Simulation summary

G0W0@ωB97X-D3(BJ)//ωB97X-D3(BJ) run on gaseous Sn(nBu)Cl2, name: butyldichlorotin (remark: not checked against measurements) finished: binding energy of occupied level 1 counted down from the HOMO, degenerate levels counted once = 8.7 eV, binding energy of occupied level 2 counted down from the HOMO, degenerate levels counted once = 10.5 eV, binding energy of occupied level 3 counted down from the HOMO, degenerate levels counted once = 11.0 eV, binding energy of occupied level 4 counted down from the HOMO, degenerate levels counted once = 11.3 eV, binding energy of occupied level 5 counted down from the HOMO, degenerate levels counted once = 11.6 eV, binding energy of occupied level 6 counted down from the HOMO, degenerate levels counted once = 11.9 eV
r2SCAN meta-GGA run on gallium(III) nitride (GaN), Be at an interstitial site neighboring a Sc substitutional on Ga (Beᵢ–Sc_Ga), charge +2, Cs symmetry, local vibrational mode: the 3rd highest of 7, mostly of atoms other than the defect's Be, in a phonon gap finished: normalized kinetic energy distribution (KED) weight in the mode for a neighboring N atom 1.67 Å away from the defect's Be = 0.34, normalized kinetic energy distribution (KED) weight in the mode for a neighboring N atom 1.63 Å away from the defect's Be = 0.32, normalized kinetic energy distribution (KED) weight in the mode for a neighboring N atom 1.68 Å away from the defect's Be = 0.07
harmonic transition-state theory on RPBE//rev-vdW-DF2 run on NiSi(010) surface step CH₃CCHC(CH₂)O(ad) → CH₂CCHC(CH₂)O(ad) + H(ad) (Ni/Si-terminated, cell edges b < a < c) finished: decadic logarithm of the forward rate coefficient in s⁻¹ at 200 °C = 2.4, decadic logarithm of the forward rate coefficient in s⁻¹ at 300 °C = 4.2, decadic logarithm of the forward rate coefficient in s⁻¹ at 400 °C = 5.4, log₁₀(k_−1/s⁻¹), reverse step, per site with θ = 1 for each reacting adsorbate, T = 300 °C = 6.0
LAK on r2SCAN geometries run on amorphous Ga2O3, Ga atom (neighbours O at 1.82, 1.84, 1.85 and 1.91 Å; nearest metal Ga at 2.89 Å; 3.97 Å from the defect) at an O vacancy holding one H (charge 0; as H on metal; the missing O was bonded to 3 Ga; nearest metals Ga at 1.8 Å, Ga at 2.3 Å, Ga at 2.8 Å, Ga at 3.1 Å and Ga at 3.6 Å) (remark: a learned potential made the glass; this form is never the stable one in HSE06) finished: s contribution to the local spin moment in the PAW sphere = 0.012 electrons, p-projected spin density integrated over the atomic PAW sphere = 0.011 electrons, l = 2 spin population in the atom's PAW augmentation sphere = 0.001 electrons
PBEsol on r2SCAN geometries run on trimolybdenum silicide (Mo₃Si) in Pm3̄n, solute Co atoms, rich limits set by the pure elements or spontaneous vacancies, ignoring other compounds (remark: not checked against measurements) finished: activation energy for interstitial diffusion at equilibrium under Mo-rich conditions, referenced to the most stable site = 5.07 eV, activation energy for interstitial diffusion at equilibrium under Si-rich conditions, referenced to the most stable site = 4.59 eV
rev-vdW-DF2 run on Cl atom adsorbed on Ru–Si-terminated CsCl-structured RuSi(110) bearing 6.2 P/nm², 0.97 nm² cell (remark: this method missed its lab check on clean surfaces; the surface itself rearranges) finished: adsorption energy (negative values indicate binding) = -2.98 eV, ΔE_ads relative to the clean surface (positive = weaker adsorption) = 0.06 eV
r2SCAN ΔSCF run on amorphous indium gallium oxide with an atomic In:Ga ratio of 1:5, O atom (neighbours Ga at 1.82 Å (which has 4 O), Ga at 1.86 Å (4 O), In at 2.23 Å (6 O)), defect-free, quenched sample 3 (remark: not checked against measurements; a learned potential made the glass) finished: O 1s core-level shift (CLS) from the mean O binding energy in the pristine film = 0.11 eV
DD-PBE0 on HSE06 geometries run on monoclinic zirconium oxide, Sc substitutional on Zr neighboring a Cl substitutional on O (Sc_Zr–Cl_O), charge +1, spin 1/2, on the O site with 3 Zr at a mean 2.09 Å, about C1 symmetry, nucleus: Sc with 6 O at 2.01 to 2.30 Å and 1 Cl at 2.41 Å, part of the defect, 2.3 Å from the atom with the most spin (remark: transition-metal guests' couplings missed their lab check; this charge is never the stable one) finished: a_iso(⁴⁵Sc) = -7.88 MHz, anisotropic hyperfine constant b of ⁴⁵Sc (A∥ = a + 2b) = 0.55 MHz